DFT results

DFT (PBE) predicts that Pb5S4Se (C2/m, No. 12) (remark: doubtful) has a mean electron mass of 0.15 electron masses. DFT-LDA predicts that Al2B2P3N (P-6m2, No. 187) has a mean electron mass of 0.26 electron masses. DFT (PBE) gives MgHf2O5 (Cmcm, No. 63) (remark: doubtful) a mean electron mass of 0.48 electron masses. DFT-LDA gives Al2PAs (R3m) a mean electron mass of 0.32 electron masses. DFT (PBE) gives Al6Sb5P (Cm, No. 8) a mean electron mass of 0.12 electron masses. DFT-LDA predicts that a sheet of beta-GaSe (2L) has a mean electron mass of 0.13 electron masses. optB88-vdW gives ScGe2SbS5 (P3m1, No. 156) (remark: doubtful) a mean electron mass of 0.84 electron masses. r2SCAN+rVV10 gives a sheet of CdCl2 (P-4m2) (5 layers) a mean electron mass of 0.39 electron masses. DFT (PBE) predicts that Ba2SrZrSn2O9 (P3m1, No. 156) has a mean electron mass of 0.32 electron masses. RPBE predicts that HfZrSiGeO8 (I-4m2, No. 119) has a mean electron mass of 0.77 electron masses. DFT (PBE) gives K2Pb2Si2O7 (P-3, No. 147) a mean electron mass of 0.56 electron masses. DFT (PBE) predicts that Na12Au2CuAgO8 (Amm2, No. 38) has a mean electron mass of 1.03 electron masses.